First-principles data

H* on Cl-precovered (8.2 nm⁻²) Ru/Si-terminated CsCl-type RuSi(110), 0.97 nm² cell by rev-vdW-DF2 (remark: the surface itself rearranges; the layer rearranges into a lower form than its reference; the search may have missed a lower arrangement of the layer) → nearest surface Ru distance from adsorbate H 1.65 Å, nearest surface Si distance from adsorbate H 1.89 Å